First-principles data

HfPdSi in P21/m by r²SCAN -> lattice constant a 6.572 Å, b-axis lattice constant 3.900 Å, lattice parameter c 11.27 Å, density ρ 10.80 g/cc, average nearest-neighbor distance 2.562 Å, conventional-cell β 90.02 degrees
YAgSi in Pnma, (100) surface, 14.1 Å film by HSEsol -> theoretical band-gap energy 0.0 eV
Fe7Co in Fmmm by r²SCAN (remark: doubtful: it relaxed to a cell whose proportions differ from the given one's by over 8%) -> E_f 0.0 eV per atom
Rb2WClBr5 in I4mm, tetragonal, V_W[0] center, supercell size: 36 atoms by WC (remark: doubtful: a missing or small moment may come from starting with too little spin, or none) -> density of electronic states g(E) within roughly 0.4 eV on either side of the Fermi level 0.650 states/eV per atom
BaMn2Bi2 in I4/mmm, tetragonal, Sb_Bi center, 1 out of 10 by GGA-PBEsol (remark: not the ground state; doubtful: it relaxed to a cell whose proportions differ from the given one's by over 8%) -> substitution energy -0.5 eV
Nb5Mo4 in I4/mmm, tetragonal by HSE -> theoretical band-gap energy 0.0 eV
(11-20) Y2SbTe surface in R-3m, rhombohedral, film 6.5 angstroms in thickness by GGA-PBEsol -> density of electronic states g(E) within roughly 0.2 eV on either side of the Fermi level 0.509 states/eV per atom
RbInMo2O8 in P-3m1, trigonal, Rb_i[0] center, supercell size: 36 atoms by LDA -> total spin moment per cell 0.944 μB, largest on-site spin moment 0.100 μB